Calculated properties

| Crystal | System | Method | Remark | Result |
|---|---|---|---|---|
| atomic H on B-precovered Ru(0001) (23.6 B/nm²) | periodic surface cell of 1.02 square nanometres | rev-vdW-DF2 | this method missed its lab check on clean surfaces; the layer has a lower arrangement that the search missed; the search may have missed a lower arrangement of the layer | formation energy referenced to gas-phase H2 -0.61 eV; adsorption energy penalty vs. the clean surface (positive = weaker binding) 0.01 eV |
| Rh(CF3C(O)CC(CF3)O)* on Rh(100) | - | rev-vdW-DF2 | this method missed its lab check; a bond is so stretched that an adsorbate may be little more than its pieces; a ligand is bound by another atom than usual | formation energy with Rh(s), H2O(g), CH4(g), HF(g) and H2(g) as reference species 9.14 eV |
| atomic H on I-precovered Mo(110) (5.3 I/nm²) | periodic surface cell of 1.12 square nanometres | rev-vdW-DF2 | this method missed its lab check on clean surfaces | formation energy referenced to gas-phase H2 -0.61 eV; adsorption energy penalty vs. the clean surface (positive = weaker binding) 0.09 eV |
| Zr(CH3)I3 adsorbed on Al-terminated D023-ZrAl3(110) | - | optB88-vdW//rev-vdW-DF2 | the same calculation in rev-vdW-DF2 missed its lab check | formation energy referenced to solid Zr and gas-phase CH4, HI and H2 -6.01 eV |
| near-interface O vacancy in a-Al2O3/β-Ga2O3(-201) | 3.7 Å into the amorphous Al2O3 from interface 1, at a site bonded to 3 Al, Fermi level at the VBM of β-Ga2O3, against O2 molecules | HISS | one site in one model; a lower structure may be missing; not checked against measurements | E^f (q = +2) -2.86 eV |
| O vacancy near the interface of HfO2/SiO2 on Si(001) (model 2) | 2.0 Å into the amorphous HfO2 from interface 3, the second interface of SiO2 with HfO2, at a site bonded to 3 Hf, Fermi level at the VBM of Si, against O2 molecules | DFT-HSE06 | one site in one model; a nearby site is lower; a lower state of another sort isn't counted; not checked against measurements | E^f (q = +1) 5.81 eV |
| adsorbed Ni(CH2CHCH2)(CH2CHCH) on Al-terminated NiAl(100) | - | optB88-vdW//rev-vdW-DF2 | the same calculation in rev-vdW-DF2 missed its lab check | E_form (ref. Ni(s), CH4(g), H2(g)) 3.27 eV |
| N(CH3)2 adsorbed on Si-terminated NbSi2(10-12) precovered with 5.9 C per nm² | 1.53 nm² cell | RPBE//rev-vdW-DF2 | the same calculation in rev-vdW-DF2 missed its lab check on clean surfaces; the surface itself rearranges; the layer rearranges into a lower form than its reference; the search may have missed a lower arrangement of the layer; the layer is metastable | E_form (ref. CH4(g), NH3(g), H2(g)) 2.18 eV; adsorption energy penalty vs. the clean surface (positive = weaker binding) 0.43 eV |